First-principles data

Q: What does r²SCAN give for LaIr2Zn4 [P4_2/mnm]?
A: The D_calc is 10.81 g cm⁻³, the signed distance to the hull of all other phases (positive above) is 32 meV/atom, the cohesive energy of the solid is 3.90 eV per atom and the D(E_F) is 0.33 per eV per atom.

Q: What does r²SCAN give for α-BaZn2As2 [Pnma]?
A: The D_calc is 5.99 g cm⁻³, the signed distance to the hull of all other phases (positive above) is -113 meV/atom and the cohesive energy of the solid is 2.98 eV per atom.

Task: estimate the HSE06 result for Sm3Au3Bi4 [I-43d].
Answer: D_calc 11.84 g cm⁻³ and signed distance to the hull of all other phases (positive above) -71 meV/atom

Measurements on Sc2O3 (Ia-3) find a density of 3.864 g/cm³ (powder, given as specific gravity) and a cohesive energy of 7.07 eV per atom (heats of formation).
Q: What does r²SCAN give for cubic Sc2O3 [Ia-3]?
A: The D_calc is 3.85 g cm⁻³, the signed distance to the hull of all other phases (positive above) is -898 meV/atom and the cohesive energy of the solid is 7.17 eV per atom.

Q: What does r²SCAN+rVV10 give for Bi3PS2 [C2/c]?
A: The D_calc is 7.95 g cm⁻³, the signed distance to the hull of all other phases (positive above) is 164 meV/atom, the cohesive energy of the solid is 2.98 eV per atom and the D(E_F) is 0.41 per eV per atom.

Task: estimate the r²SCAN+rVV10 result for Sc4RhTe [Pnma].
Answer: D_calc 5.32 g cm⁻³, signed distance to the hull of all other phases (positive above) -2 meV/atom, cohesive energy of the solid 5.04 eV per atom and D(E_F) 0.69 per eV per atom

Q: What does r²SCAN+rVV10 give for Ag2WS4 [I-42m]?
A: The D_calc is 5.23 g cm⁻³, the signed distance to the hull of all other phases (positive above) is 105 meV/atom and the cohesive energy of the solid is 4.19 eV per atom.

Experimentally, CdSiAs2 (I-42d) has a density of 5.12 g/cm³ (chalcopyrite, from lattice constants).
Task: estimate the r²SCAN+rVV10 result for chalcopyrite CdSiAs2 [I-42d].
Answer: D_calc 5.10 g cm⁻³, signed distance to the hull of all other phases (positive above) -48 meV/atom and cohesive energy of the solid 3.25 eV per atom

Q: What does r²SCAN+U give for MnSb4O12 [P2]?
A: The D_calc is 5.83 g cm⁻³ and the signed distance to the hull of all other phases (positive above) is 86 meV/atom.

Task: estimate the r²SCAN result for Ag2GeTeS2 [Imm2].
Answer: D_calc 5.26 g cm⁻³, signed distance to the hull of all other phases (positive above) 25 meV/atom and cohesive energy of the solid 3.19 eV per atom

Q: What does r²SCAN give for Ta5Al3B [P63/mcm]?
A: The D_calc is 11.80 g cm⁻³, the signed distance to the hull of all other phases (positive above) is -4 meV/atom, the cohesive energy of the solid is 6.75 eV per atom and the D(E_F) is 0.24 per eV per atom.

Q: What does r²SCAN give for Sc4NiGe8 [Pmm2]?
A: The D_calc is 5.89 g cm⁻³, the signed distance to the hull of all other phases (positive above) is 35 meV/atom, the cohesive energy of the solid is 4.55 eV per atom and the D(E_F) is 0.28 per eV per atom.

Q: What does r²SCAN+rVV10 give for DyInO3 [Pnma]?
A: The D_calc is 8.45 g cm⁻³ and the signed distance to the hull of all other phases (positive above) is 27 meV/atom.

Q: What does r²SCAN give for V3SiN [Cmcm]?
A: The D_calc is 5.76 g cm⁻³, the signed distance to the hull of all other phases (positive above) is 31 meV/atom, the cohesive energy of the solid is 5.60 eV per atom and the D(E_F) is 0.54 per eV per atom.

Q: What does r²SCAN+rVV10 give for RbCd4As3 [R-3m]?
A: The D_calc is 5.91 g cm⁻³, the signed distance to the hull of all other phases (positive above) is 6 meV/atom, the cohesive energy of the solid is 2.25 eV per atom and the D(E_F) is 0.01 per eV per atom.

Q: What does r²SCAN+rVV10 give for vacancy-ordered double perovskite Cs2WCl6?
A: The D_calc is 4.17 g cm⁻³, the signed distance to the hull of all other phases (positive above) is -56 meV/atom and the cohesive energy of the solid is 3.76 eV per atom.

Task: estimate the r²SCAN result for Sc2AsS [R-3m].
Answer: D_calc 4.27 g cm⁻³, signed distance to the hull of all other phases (positive above) 6 meV/atom and D(E_F) 0.37 per eV per atom

Q: What does r²SCAN give for RhPdB [Fdd2]?
A: The D_calc is 10.09 g cm⁻³, the signed distance to the hull of all other phases (positive above) is -16 meV/atom, the cohesive energy of the solid is 5.60 eV per atom and the D(E_F) is 0.416 per eV per atom.

Q: What does r²SCAN give for HoPtAl [Pnma]?
A: The D_calc is 11.13 g cm⁻³, the signed distance to the hull of all other phases (positive above) is -74 meV/atom and the D(E_F) is 0.42 per eV per atom.

Task: estimate the r²SCAN result for Fe2Co3Ga [P-3m1].
Answer: D_calc 8.68 g cm⁻³, signed distance to the hull of all other phases (positive above) -5 meV/atom, cohesive energy of the solid 4.64 eV per atom and D(E_F) 0.19 per eV per atom

Q: What does r²SCAN give for Nb3SiN [Cmcm]?
A: The D_calc is 7.56 g cm⁻³, the signed distance to the hull of all other phases (positive above) is 29 meV/atom, the cohesive energy of the solid is 6.68 eV per atom and the D(E_F) is 0.36 per eV per atom.

Q: What does r²SCAN give for FeCo4Al3 [Im-3m]?
A: The D_calc is 6.87 g cm⁻³, the signed distance to the hull of all other phases (positive above) is 36 meV/atom, the cohesive energy of the solid is 4.72 eV per atom and the D(E_F) is 0.37 per eV per atom.

Task: estimate the r²SCAN result for Y5GeS4 [I4/m].
Answer: D_calc 4.86 g cm⁻³, signed distance to the hull of all other phases (positive above) 1 meV/atom, cohesive energy of the solid 5.71 eV per atom and D(E_F) 0.34 per eV per atom

Q: What does r²SCAN+rVV10 give for TaMoTe4 [Pmn21]?
A: The D_calc is 8.36 g cm⁻³, the signed distance to the hull of all other phases (positive above) is 6 meV/atom, the cohesive energy of the solid is 4.42 eV per atom and the D(E_F) is 0.38 per eV per atom.